Calculated properties

When Y6SbAs2Se3 in C2/m, #12 is calculated with r²SCAN+rVV10, the zz component of the Sb electric-field-gradient tensor in its principal axis system is 1.59 ×10²¹ V/m², the antimony electric field gradient (EFG) asymmetry parameter is 0.37, the absolute value of eQV_zz/h at the antimony nucleus is 20.9 MHz, the highest ν_NQR(Sb) is 6.11 MHz, the zz component of the As electric-field-gradient tensor in its principal axis system is 1.37 ×10²¹ V/m² and the arsenic electric field gradient (EFG) asymmetry parameter is 0.32.
When BaSnNb2O8 in C2/m, #12 is calculated with r²SCAN, the zz component of the Ba electric-field-gradient tensor in its principal axis system is -15.0 ×10²¹ V/m², the barium electric field gradient (EFG) asymmetry parameter is 0.64, the absolute value of eQV_zz/h at the barium nucleus is 85.5 MHz, the highest ν_NQR(Ba) is 45.6 MHz, the zz component of the Sn electric-field-gradient tensor in its principal axis system is -4.67 ×10²¹ V/m² and the tin electric field gradient (EFG) asymmetry parameter is 0.24.
When C14H12ClN5 in P-1, #2 is calculated with r²SCAN+rVV10, the zz component of the Cl electric-field-gradient tensor in its principal axis system is 34.4 ×10²¹ V/m², the chlorine electric field gradient (EFG) asymmetry parameter is 0.05, the absolute value of eQV_zz/h at the chlorine nucleus is 67.9 MHz and the highest ν_NQR(Cl) is 34.0 MHz.
We ran r²SCAN+U on NaTl2WF6 in C2/m, #12 and found that its zz component of the Na electric-field-gradient tensor in its principal axis system is 0.008 ×10²¹ V/m², its sodium electric field gradient (EFG) asymmetry parameter is 0.91, its absolute value of eQV_zz/h at the sodium nucleus is 0.019 MHz, its highest ν_NQR(Na) is 0.011 MHz, its zz component of the Tl electric-field-gradient tensor in its principal axis system is -0.184 ×10²¹ V/m² and its thallium electric field gradient (EFG) asymmetry parameter is 0.81.
We ran r²SCAN on Ca2Mg3Zn in P63/mmc, #194 and found that its zz component of the Zn electric-field-gradient tensor in its principal axis system is -1.24 ×10²¹ V/m², its zinc electric field gradient (EFG) asymmetry parameter is 0.00, its absolute value of eQV_zz/h at the zinc nucleus is 3.65 MHz and its highest ν_NQR(Zn) is 1.10 MHz.
When TiNi12Ge3 in P4/mmm, #123 is calculated with r²SCAN, the zz component of the Ti electric-field-gradient tensor in its principal axis system is 1.04 ×10²¹ V/m², the titanium electric field gradient (EFG) asymmetry parameter is 0.00, the absolute value of eQV_zz/h at the titanium nucleus is 6.24 MHz and the highest ν_NQR(Ti) is 1.34 MHz.
When In2SnSiP4 in Fmm2, #42 is calculated with r²SCAN, the zz component of the Si electric-field-gradient tensor in its principal axis system is 0.81 ×10²¹ V/m² and the silicon electric field gradient (EFG) asymmetry parameter is 0.97.
We ran r²SCAN on HfAgIn2 in P4/mmm, #123 and found that its zz component of the In electric-field-gradient tensor in its principal axis system is 15.7 ×10²¹ V/m², its indium electric field gradient (EFG) asymmetry parameter is 0.31, its absolute value of eQV_zz/h at the indium nucleus is 293 MHz and its highest ν_NQR(In) is 48.5 MHz.
We ran r²SCAN on Zr3NiIrPdAl3 in P-6 and found that its zz component of the Al electric-field-gradient tensor in its principal axis system is 0.93 ×10²¹ V/m², its aluminum electric field gradient (EFG) asymmetry parameter is 0.61, its absolute value of eQV_zz/h at the aluminum nucleus is 3.29 MHz and its highest ν_NQR(Al) is 0.929 MHz.
We ran r²SCAN+rVV10 on SrCa2ZnN in P4/mmm, #123 and found that its zz component of the Sr electric-field-gradient tensor in its principal axis system is -17.0 ×10²¹ V/m², its strontium electric field gradient (EFG) asymmetry parameter is 0.00, its absolute value of eQV_zz/h at the strontium nucleus is 125 MHz, its highest ν_NQR(Sr) is 20.9 MHz, its zz component of the Ca electric-field-gradient tensor in its principal axis system is -9.97 ×10²¹ V/m² and its calcium electric field gradient (EFG) asymmetry parameter is 0.01.
We ran r²SCAN on LaCu4GeP2 in P4/nmm and found that its zz component of the La electric-field-gradient tensor in its principal axis system is -0.76 ×10²¹ V/m², its lanthanum electric field gradient (EFG) asymmetry parameter is 0.00, its absolute value of eQV_zz/h at the lanthanum nucleus is 3.77 MHz, its highest ν_NQR(La) is 0.808 MHz, its zz component of the Cu electric-field-gradient tensor in its principal axis system is 0.99 ×10²¹ V/m² and its copper electric field gradient (EFG) asymmetry parameter is 0.43.
We ran r²SCAN+U+rVV10 on CoMn2O6 in C2/m, #12 and found that its zz component of the Co electric-field-gradient tensor in its principal axis system is 12.4 ×10²¹ V/m², its cobalt electric field gradient (EFG) asymmetry parameter is 0.40, its absolute value of eQV_zz/h at the cobalt nucleus is 126 MHz, its highest ν_NQR(Co) is 26.7 MHz, its zz component of the Mn electric-field-gradient tensor in its principal axis system is 2.15 ×10²¹ V/m² and its manganese electric field gradient (EFG) asymmetry parameter is 0.05.
We ran r²SCAN on HfNi11P in C2/m, #12 and found that its zz component of the Hf electric-field-gradient tensor in its principal axis system is 9.70 ×10²¹ V/m², its hafnium electric field gradient (EFG) asymmetry parameter is 0.35, its absolute value of eQV_zz/h at the hafnium nucleus is 790 MHz, its highest ν_NQR(Hf) is 167 MHz, its zz component of the P electric-field-gradient tensor in its principal axis system is -4.48 ×10²¹ V/m² and its phosphorus electric field gradient (EFG) asymmetry parameter is 0.42.
We ran r²SCAN on Ca2YPt in P4mm, #99 and found that its zz component of the Y electric-field-gradient tensor in its principal axis system is 3.24 ×10²¹ V/m² and its yttrium electric field gradient (EFG) asymmetry parameter is 0.00.
We ran r²SCAN on V4GeC2As in P-6m2 and found that its zz component of the Ge electric-field-gradient tensor in its principal axis system is -17.1 ×10²¹ V/m², its germanium electric field gradient (EFG) asymmetry parameter is 0.00, its absolute value of eQV_zz/h at the germanium nucleus is 81.0 MHz, its highest ν_NQR(Ge) is 13.5 MHz, its zz component of the C electric-field-gradient tensor in its principal axis system is 0.19 ×10²¹ V/m² and its carbon electric field gradient (EFG) asymmetry parameter is 0.00.
When LaNi3GaB in P6/mmm, #191 is calculated with r²SCAN, the zz component of the Ni electric-field-gradient tensor in its principal axis system is -1.83 ×10²¹ V/m², the nickel electric field gradient (EFG) asymmetry parameter is 0.36, the absolute value of eQV_zz/h at the nickel nucleus is 7.17 MHz, the highest ν_NQR(Ni) is 3.66 MHz, the zz component of the Ga electric-field-gradient tensor in its principal axis system is -7.09 ×10²¹ V/m² and the gallium electric field gradient (EFG) asymmetry parameter is 0.00.